Simulation summary

initially bare anatase TiO2(101), after replacing 3.4 O per nm² by 2 Cl each, removal of one surface atom as TiCl4(g), 1.16 nm² cell
functional: HSE06//r2SCAN+rVV10
remark: not checked against measurements; an upper bound
energy required for removal at the least strongly held site found, any ligands being taken from the surface: 1.64 eV

amorphous InGaZnO4, O atom (bonded to 2 In and 1 Zn; 3.86 Å from the defect) at interstitial H (charge -1; as a hydroxyl; nearest metals Zn at 2.5 Å, Zn at 2.6 Å, In at 2.6 Å, In at 2.8 Å and Ga at 2.9 Å)
functional: DFT (r2SCAN)
remark: not checked against measurements; a learned potential made the glass; metals trap two of the electrons, and in HSE06 such forms are almost never as stable as charge +1; includes a lasting rearrangement of the glass; without the cell's charged background, about 0.2 eV higher per unit of positive charge; with the core hole its sign may differ
initial-state chemical shift of the O 1s binding energy from its mean in the defect-free film: -0.96 eV
defect-induced initial-state shift in the O 1s binding energy of the same atom: 0.10 eV

Pt3Al [Pm-3m]
functional: DFT (r2SCAN)
remark: the lattice has imaginary phonons at 295 K in one or more functionals
unit-cell edge length a: 3.890 angstrom
experiment: a = 3.876 Å (Cu3Au type)

CoSi [P213], freestanding 0.44 nm (100) film, 8 atomic layers, both surfaces Co/Si-terminated and cleaved 0.87 Å above the next Co/Si layer
functional: RPBE on rescaled r2SCAN geometries
remark: the relaxation wasn't fully converged; functionals differ widely on its moments; a lower magnetic state may have been missed
density of states at the Fermi level: 0.477 states/(eV atom)

stepped Ir(211) with one Ir atom at a depth of 4.6 Å replaced by Si
functional: rev-vdW-DF2
vertical offset of Si above the highest atoms of the clean substrate: -4.61 angstrom
off-site relaxation distance of silicon: 0.02 angstrom
d_min(Si–Ir): 2.67 angstrom
atoms-in-molecules (AIM) charge of silicon: 0.91 e
Δr_max (host atoms): 0.05 angstrom

elementary step CHCHCHC* + * → CCHCHC* + H* on Ru(0001)
functional: harmonic transition-state theory on RPBE//rev-vdW-DF2
log10 of the forward rate constant in s⁻¹ at 200 °C: 10.7
log10 of the forward rate constant in s⁻¹ at 300 °C: 11.2
log10 of the forward rate constant in s⁻¹ at 400 °C: 11.5
log10 of the reverse rate constant in s⁻¹ at 300 °C, per site at unit coverages: 8.4

amorphous-phase Ir65B35, melt-quenched, static structure
functional: LDA + Kubo-Greenwood on PBEsol geometries
remark: the same calculation in r2SCAN missed its lab check on glasses; a learned potential made the glass
ρ(T → 0): 134 uOhm cm

Cl-terminated Si(110), reaction H(g) + Cl* → HCl(g) (abstraction by a radical) at a surface Si atom, 1.25 nm² surface cell
functional: r2SCAN+rVV10
remark: includes the strain of a crowded layer
zero-point correction to E_a from the adsorbed state: -0.01 eV
ZPE contribution to the saddle-point energy relative to the separated reactants: 0.02 eV
zero-point energy correction to the adsorption energy before reaction: 0.03 eV
ΔZPE of reaction (separated reactants → separated products): 0.13 eV

the gas-phase ion-pair formation e⁻ + W(C2H4)(CO)5 → W(C2H4)(CO)4⁻ + CO⁺ + e⁻
functional: ωB97M-V//ωB97X-D3(BJ)
remark: not checked against measurements
reaction threshold energy from thermochemistry at 0 K: 14.15 eV

Cl on O's site in amorphous In-Zn oxide (In:Zn = 5:1), at an O site originally bonded to Zn at 1.93 Å, In at 2.10 Å, In at 2.14 Å, Fermi level at the conduction band minimum, against ½Cl2 and ½O2
functional: DFT (r2SCAN)
remark: a learned potential made the glass; not checked against measurements; one site in one model; in a larger cell the conduction band may take its electrons; includes a lasting rearrangement of the glass
energy of formation for charge state -1: 3.56 eV

adsorbed MoCl5 on TMS-capped α-cristobalite SiO2(101), 2.4 O-TMS/nm² and 2.4 OH/nm², coverage 0.61 × 10¹⁴ cm⁻², molecular state
functional: r2SCAN+rVV10
remark: distant slab atoms move, so it may depend on the cell's size; one of several forms of this termination
shortest bond from adsorbate Mo to surface O: 2.30 angstrom
shortest O-H···Cl hydrogen bond length, from surface H to acceptor Cl: 2.48 angstrom
largest Mo-Cl bond length change, adsorbed minus free molecule: 0.047 angstrom

the reaction Al(CH3)3Cl* + MoO2Cl* → Al(CH3)2Cl* + MoO2(CH3)Cl* on Mo(110)
functional: harmonic transition-state theory on r2SCAN+rVV10//rev-vdW-DF2
remark: the same calculation in rev-vdW-DF2 missed its lab check on barriers; a pose with a barely broken bond is lower; a lower minimum lies just before the saddle; only an estimate, as no saddle converged; further bonds break past the saddle
common logarithm of the rate constant of the forward reaction in s⁻¹ per site, at 200 °C and unit coverages: 10.3
common logarithm of the rate constant of the forward reaction in s⁻¹ per site, at 300 °C and unit coverages: 10.3
common logarithm of the rate constant of the forward reaction in s⁻¹ per site, at 400 °C and unit coverages: 10.3

gas-phase dissociative electron attachment e⁻ + WF6(SMe2) → WF6⁻ + Me2S
functional: ωB97M-V//ωB97X-D3(BJ)
remark: not checked against measurements
reaction threshold energy from thermochemistry at 0 K: -3.05 eV

an isolated pair of neutral Y and Xe atoms, lowest electronic state found, spin-unrestricted
functional: scalar-relativistic r2SCAN
net number of unpaired spins at a separation of 0.8 Å: 1
net number of unpaired spins at a separation of 0.9 Å: 1
net number of unpaired spins at a separation of 1 Å: 1
net number of unpaired spins at a separation of 1.1 Å: 1
net number of unpaired spins at a separation of 1.2 Å: 1
net number of unpaired spins at a separation of 1.3 Å: 1

monolayer MoS2 with 8.6 S per nm² replaced by O, reaction S(surface) + 1/2 O2(g) → O(surface) + 1/2 S2(g), 1.40 nm² surface cell
functional: rev-vdW-DF2//r2SCAN+rVV10
remark: not checked against measurements
mean ΔE_rxn from zero up to this coverage: -0.36 eV

cubic BAs, point defect Be_B, defect charge of -1
functional: DFT (r2SCAN)
isotropic on-site force constant of Be: 13.8 eV/Å²